First-principles data

The initial uptake of MoO2Br2 with no inhibitor on a-WO3 vs. a-SiO2 substrate pair (the former modeling W native oxide with 4.1 OH/nm², the latter with 4.1 OH/nm²) (P_prec = 10 Pa) was studied in transition-state theory on HSE06-D3(BJ)//r²SCAN+rVV10 (no better than guessing on published processes) (remark: r2SCAN+rVV10 missed its lab check on sticking probabilities; first steps on ideal surfaces, not a film's selectivity; one patch of a glass that a learned potential made; the limits are for a further step that takes 1 s or no time; the slab has a lower form; this approach missed its lab check on selectivity), where its lower limit of log10 of the uptake rate on oxidised W over that on SiO2 (250 °C) equals -0.7, its lower limit of log10 of the uptake rate on oxidised W over that on SiO2 (400 °C) equals -0.5, its lower limit of log10 of the uptake rate on oxidised W over that on SiO2 (550 °C) equals -0.4, its upper limit of log10 of the uptake rate on oxidised W over that on SiO2 (250 °C) equals 3.5, its upper limit of log10 of the uptake rate on oxidised W over that on SiO2 (400 °C) equals 2.7 and its upper limit of log10 of the uptake rate on oxidised W over that on SiO2 (550 °C) equals 2.3.